Calculated properties

We ran r²SCAN+rVV10 on Br8 Li3 Pu2 (space group #2) and found that its magnitude of the Pu spin magnetic moment with spin-orbit coupling is 5.01 μ_B and its net μ$_{spin}$ (SOC) is 10.72 μB per formula unit. When Cr2 Na3 Te6 Ti1 (space group #12) is calculated with r²SCAN+rVV10, the magnitude of the Cr spin magnetic moment with spin-orbit coupling is 3.22 μ_B, the magnitude of the Ti spin magnetic moment with spin-orbit coupling is 0.94 μ_B and the net μ$_{spin}$ (SOC) is 7.02 μB per formula unit.